Calculations on LaIrRhAs2 [P4/nmm] with HSE06 yield a N(E) within ~0.2 eV of E_F of 0.445 states/eV per atom.
Calculations on the ThCrS3(100) surface [Pnma] (thickness t = 14.2 Å) with PBEsol (remark: not the ground state) yield a N(E) within ~0.2 eV of E_F of 0.394 states/eV per atom, a spin polarization ratio near the Fermi energy of -24.55 % and a largest on-site spin moment of 2.959 Bohr magnetons.
Calculations on the Zr2BN(001) surface [Cmcm] (thickness t = 4.8 Å) with r2SCAN yield a N(E) within ~0.2 eV of E_F of 0.545 states/eV per atom.
Calculations on a (100) film of BaCuGe3 (thickness: approx. 9 Å, indexing: ordered cell) with LDA (remark: doubtful) yield a N(E) within ~0.2 eV of E_F of 0.301 states/eV per atom.